We ran r²SCAN on Dy4MgCo in F-43m, no. 216 (remark: 4f moments left out) and found that its net spin moment is 0.00 μ_B/atom.

We ran PBEsol on La2Rh6B in Fm-3m, no. 225 and found that its net spin moment is 0.00 μ_B/atom.

When FeB in Cmcm, no. 63 is calculated with r²SCAN, the net spin moment is 0.96 μ_B/atom. In experiments on FeB (Pnma), the saturation moment per atom is 0.56 μB (extrapolated to 0 K).

We ran r²SCAN on Li2W2O7 in P-1, no. 2 and found that its net spin moment is 0.00 μ_B/atom.

When Hg2CdSe2S in Cmc2_1, no. 36 is calculated with r2SCAN+rVV10, the ΔHf is -0.39 eV per atom.

We ran PBEsol+DMFT at 600 K with a fixed double counting, paramagnetic on Dy4CoCd in F-43m (remark: 4f levels left out; 4f moments left out) and found that its gap in the paramagnetic DMFT spectral function is 0.0 eV, its effective mass enhancement from dynamical mean-field theory is 1.03, its coefficient of the T-linear electronic heat capacity per formula unit in DMFT is 12.8 mJ/(mol K²), its largest equal-time local moment ⟨m_z²⟩^(1/2) from dynamical mean-field theory (DMFT) is 1.41 μ_B and its largest PM-state long-lived site magnetic moment along one axis calculated with DMFT is 0.08 μ_B.

When Cu3Mo2O9 in Pnma, no. 62 is calculated with r²SCAN, the bulk modulus K is 56 GPa.

When NaCuMg3V3O12 in C2/c, no. 15 is calculated with r2SCAN+U, the ΔHf is -2.50 eV per atom.